Calculated properties

According to HSE06 ΔSCF on r²SCAN geometries, O on N's site next to a vacancy of N in Si2N2O (space group Cmc21) (charge -2, atom: Si with 2 O at 1.64 to 1.73 Å, 1 N at 1.93 Å and 2 Si at 2.29 to 2.36 Å, 1.6 Å from the defect) (remark: such values missed their lab check; the frozen core may make Si's shifts 10 to 20% too large) has an E$_{B}$(Si 2p) − E$_{B}$(Si 2p, perfect crystal) of -2.68 eV.
According to r²SCAN-D4//PBE0-D3(BJ), the gas-phase reaction LuEt3 → LuHEt2 + C2H4 (remark: not checked against measurements) has a ΔH$_{rxn}$ at 298 K of 127.3 kJ mol⁻¹.